We ran r2SCAN meta-GGA on In impurity in TiRu (No. 221) (rich limits set by the pure elements or spontaneous vacancies, ignoring other compounds) (remark: this method missed its lab check; this route is in doubt) and found that its activation energy for Ru-vacancy-mediated diffusion at equilibrium under Ru-rich conditions, referenced to the most stable site is 9.74 eV, its Ru-rich equilibrium activation enthalpy of diffusion via V_Ti, with its most stable site as the zero of energy is 4.83 eV, its Ti-rich equilibrium activation enthalpy of diffusion via V_Ru, with its most stable site as the zero of energy is 5.32 eV and its activation energy for Ti-vacancy-mediated diffusion at equilibrium under Ti-rich conditions, referenced to the most stable site is 7.20 eV.
When Li impurity in Al₃Ru₂ (No. 139) (rich limits set by the pure elements or spontaneous vacancies, ignoring other compounds) is calculated with PBEsol on r2SCAN geometries (remark: the same calculation in r2SCAN missed its lab check; this route is in doubt), the activation energy for Ru-vacancy-mediated diffusion at equilibrium under Ru-rich conditions, referenced to the most stable site is 6.28 eV, the Ru-rich equilibrium activation enthalpy of diffusion via V_Al, with its most stable site as the zero of energy is 2.92 eV, the Al-rich equilibrium activation enthalpy of diffusion via V_Ru, with its most stable site as the zero of energy is 3.62 eV and the activation energy for Al-vacancy-mediated diffusion at equilibrium under Al-rich conditions, referenced to the most stable site is 5.85 eV.